compound, symmetry, case, method, remark, result
Cu2HgS4Sn, I-42m, conduction electrons, r²SCAN + spin-orbit coupling, "The undoped crystal's own electrons and holes change the coefficient by 10 μV/K or more up to 10¹⁸ per cm³ at 300 K, up to 10¹⁹ at 600 K and up to 10¹⁹ at 900 K, and the second set's often at heavier doping and lower temperature too. Those values hang on the gap, and on giving electrons and holes the same relaxation time. r2SCAN usually makes a gap too narrow. HSE06 gives these bands a gap of 0.70 eV", Seebeck coefficient at 300 K (doping 1e+18 per cm³) -78 μV/K; Seebeck coefficient at 300 K (doping 1e+19 per cm³) -60 μV/K; Seebeck coefficient at 300 K (doping 1e+20 per cm³) -28 μV/K
C15 Cr2Ta, -, "inner-shell 4f electrons of Ta atoms, reference: tantalum, in space group 229", r2SCAN meta-GGA, -, binding energy from the Fermi level 22.53 eV; binding energy shift 0.93 eV; initial state part of the shift 0.76 eV; screening part of the shift 0.16 eV